Computed values

| Formula | Space group | System | Functional | Remark | Result |
|---|---|---|---|---|---|
| MgO | #225 | N_O–Na_Mg center, charge -1, spin 1/2, about C4v symmetry, nucleus: Na with 5 O at 2.19 to 2.22 Å and 1 N at 2.21 Å, part of the defect, 2.21 Å from the atom with the most spin | PBEsol on HSE06 geometries | the isotropic part lacks core polarization | isotropic ²³Na hyperfine coupling a 22.6 MHz; axial ²³Na hyperfine coupling b (A∥ = a + 2b) 10.0 MHz |
| monoclinic HfO2 | P21/c | Sr on Hf's site next to a vacancy of O, charge +1, spin 1/2, on the O site with 3 Hf at a mean 2.08 Å, about C1 symmetry, nucleus: Hf with 7 O at 2.06 to 2.24 Å, 3.54 Å from the atom with the most spin | PBEsol on HSE06 geometries | this charge is never the stable one; the isotropic part lacks core polarization | isotropic ¹⁷⁷Hf hyperfine coupling a -6.66 MHz; axial ¹⁷⁷Hf hyperfine coupling b (A∥ = a + 2b) -0.18 MHz |
| C-type Y₂O₃ | - | Ni_Y center, Y site in a shell of 6 O, mean radius 2.28 Å, charge states -2 and -3 with net moments of 1 μB and 0 μB respectively, the -3 state being metastable | r2SCAN | it has rearranged away from the named sites; a lower electronic state was found; such energies were too low in their lab check | vertical photoionization energy (electron release from charge -3) 1.52 eV |
| AlMe2(OiPr) adsorbed on fluorinated bixbyite In2O3(111), with 3.4 bridging F per nm² | - | molecular adsorption, coverage 0.56 nm⁻² | HSE06-D3//r2SCAN+rVV10 | not checked against measurements; counts from the monomer, though the vapour can be largely dimers; at best metastable, as a reacted form is lower in r2SCAN+rVV10 | adsorption energy (negative if bound) -2.97 eV |
| substitutional H on one Si site 1.5 Å below the Si-terminated IrSi(011) surface | - | b < a < c setting, H off-centre in the vacancy, vacancy formation included | BEEF-vdW on rescaled rev-vdW-DF2 geometries | the same calculation in rev-vdW-DF2 missed its lab check on pure metals; reference state: a whole plane shifted sideways, so it may depend on the slab's size | segregation energy (from the like site 4.5 Å deep, negative if this site is favored) -0.21 eV |
| bare Ag(100) following oxygen adsorption, 9.0 × 10¹⁴ cm⁻² O added | - | reaction H2O(g) → O(surface) + H2(g), 1.33 nm² supercell | rev-vdW-DF2//r2SCAN+rVV10 | r2SCAN+rVV10 missed its lab check; a rebuilt layer, which a real surface needn't reach | mean reaction energy (from zero up to this coverage) 1.84 eV |
| NiSi₂ | #225 | vacancy-assisted Co migration, Co on an Si site next to an Si vacancy, the lowest-energy complex having Co shifted to Ni's site, μ limits set by elemental references or spontaneous vacancies, other phases excluded | r2SCAN | this method missed its lab check; an upper bound; diffusion in real samples may be far faster | activation energy of diffusion with equilibrium vacancies (Ni-rich) 1.47 eV; activation energy of diffusion with equilibrium vacancies (Si-rich) 1.63 eV |
| monoclinic ZrO2(010) between TiN(001) electrodes | - | Zr atom (bonded to 4 O at 2.02 to 2.17 Å and 1 N at 2.22 Å; 2.0 Å from the defect's centre; 2.3 Å into the monoclinic ZrO2(010) from the electrode's outer plane) at an O vacancy (2.0 Å into the monoclinic ZrO2(010) from the electrode's outer plane) in a stack | PBEsol ΔSCF on r2SCAN geometries | atoms' shifts narrowly missed their lab check; one small model of the interface; the stack has a lower, rebuilt form; the stack's own moments are left out; a final state screened by an electron from the metal, up to 1 eV under the poorly screened one; the oxide's binding energies are probably too high | difference of the Zr 3d binding energy from that of gaseous ZrF4 (the solid's counted from the Fermi level, and the gas's from the vacuum level) -9.86 eV |
| the first transition state in the aqueous cleavage of the Zr-O bond of Zr(OH)3-OZr(OH)3 (a cluster model of ZrO2) by HF | - | 2 further explicit waters, etchant at 1 mol/L, a path on which the metal first binds the new group; at this point: Zr-F forms | ωB97M-V/SMD//B3LYP-D4 | - | Zr-O Wiberg bond order (bond to the leaving group) 0.93; intrinsic atomic orbital charge on the central Zr 1.82 e; intrinsic atomic orbital charge on the leaving O -0.82 e; Zr-F Wiberg bond order (forming bond) 0.05 |
| beta-Ga₂O₃ | #12 | Ca_Ga–Vac_O center, charge 0, spin 1/2, on the O site with 3 Ga at a mean 1.91 Å and the Ga site with 6 O at a mean 2.00 Å, about C1 symmetry, nucleus: O with 3 Ga at 1.85 to 1.97 Å, 3.28 Å from the atom with the most spin | DD-PBE0 on HSE06 geometries | this charge is never the stable one | isotropic ¹⁷O hyperfine coupling a -13.8 MHz; axial ¹⁷O hyperfine coupling b (A∥ = a + 2b) -2.06 MHz; quadrupole coupling eQVzz/h of ¹⁷O 4.78 MHz; net spin on the atom (in its Voronoi cell) 0.024 electrons |
| HfZrO4 | Pc | Fe on Hf's site, net spin 4 μB at charge +2 and 5 μB at charge +1, in a metastable form at charge +2 | r2SCAN | the same atoms are lower as another defect; may be a broken-symmetry spin state; the spin is unsure; a lower electronic state was found; such values missed their lab check | effective phonon energy (charge +2, along the +2/+1 configuration coordinate) 36 meV; relaxation energy (charge +1, from the geometry of charge +2) 1.19 eV; Huang Rhys factor (charge +1, from the geometry of charge +2) 31; effective phonon energy (charge +1, along the +2/+1 configuration coordinate) 32 meV |
| reaction ScCp2Cl* → ScCp2* + Cl* on Al/Sc-terminated Al3Sc(111) precovered with 15.3 Al per nm² | - | supercell area of 2.03 nm² | harmonic transition-state theory on optB88-vdW//rev-vdW-DF2 | the same calculation in rev-vdW-DF2 missed its lab check on clean surfaces' barriers; the surface itself rearranges; the layer rearranges into a higher form than its reference, and a lower one may exist; only an estimate, as no saddle converged; may be too fast, as any rise to the separated fragments isn't counted | log10 of the forward rate constant in s⁻¹ (200 °C) 4.4; log10 of the forward rate constant in s⁻¹ (300 °C) 5.9; log10 of the forward rate constant in s⁻¹ (400 °C) 6.9; log10 of the reaction probability per collision from the gas (300 °C) 0.0 |